{"formula": "LuScAl4S8", "sg": "C2/m", "xc": "DFT-r2SCAN", "theoretical band gap [eV]": 0.0}
{"formula": "InAlCl6", "sg": "C2", "xc": "M06-SX", "theoretical band gap [eV]": 5.7}